First-principles data

Compound & Symmetry & System & Theory & Remark & Result \\
\hline
Ni$_3$PdSi$_4$ & Pm, #6 & - & DFT (PBEsol) & - & density of states within about 0.2 eV of the Fermi level 0.279 states/eV per atom \\
Ti6IrAu & Pm-3 & - & DFT (PBEsol) & - & density of states within about 0.2 eV of the Fermi level 1.226 states/eV per atom \\
CuMnTe$_2$ & P$\bar{3}$m1, #164 & keeping the MnFeTe$_2$ lattice & DFT (r2SCAN) & - & density of states within about 0.2 eV of the Fermi level 0.331 states/eV per atom; mean Fermi velocity 6.586 10⁵ m/s; spin polarisation near the Fermi level 40.13 %; largest spin moment on one atom 3.931 μB \\
Al$_2$CuPt & P2/m, #10 & - & DFT (PBEsol) & - & density of states within about 0.2 eV of the Fermi level 0.322 states/eV per atom; mean Fermi velocity 7.379 10⁵ m/s \\
Zn$_2$Co$_2$Ru$_2$SiGe & P$\bar{4}$m2, #115 & - & DFT (PBEsol) & doubtful & density of states within about 0.2 eV of the Fermi level 0.391 states/eV per atom \\
Ge4AlInN2 & P-6m2 & - & DFT-LDA & - & density of states within about 0.2 eV of the Fermi level 0.316 states/eV per atom \\
Pb$_5$SiC$_2$ & P3m1, #156 & +1.5% (0001) biaxial strain & DFT (PBEsol) & - & density of states within about 0.2 eV of the Fermi level 0.458 states/eV per atom; energy relative to the unstrained cell 4.501 meV/atom; mean in-plane stress, positive in tension 2.212 GPa \\
WReSe$_2$Te$_2$ & P$\bar{6}$m2, #187 & - & DFT (PBE) & - & density of states within about 0.2 eV of the Fermi level 0.426 states/eV per atom \\
VTiSi$_4$ & Amm2, #38 & - & DFT (r2SCAN) & - & density of states within about 0.2 eV of the Fermi level 0.434 states/eV per atom \\
Ta (tantalum) & Fm$\bar{3}$m, #225 & - & DFT (PBE) & - & density of states within about 0.2 eV of the Fermi level 1.230 states/eV per atom; mean Fermi velocity 5.502 10⁵ m/s; energy relative to the bcc structure 237.6 meV/atom \\
Ti$_2$Hf$_3$N$_5$ & C2/m, #12 & +0.75% (100) biaxial strain & DFT (PBE) & - & density of states within about 0.2 eV of the Fermi level 0.397 states/eV per atom; energy relative to the unstrained cell 1.802 meV/atom; mean in-plane stress, positive in tension 3.461 GPa \\
VNF & Cmmm & - & DFT (PBEsol) & not the ground state & density of states within about 0.2 eV of the Fermi level 0.414 states/eV per atom; spin polarisation near the Fermi level 86.31 %; largest spin moment on one atom 1.042 μB \\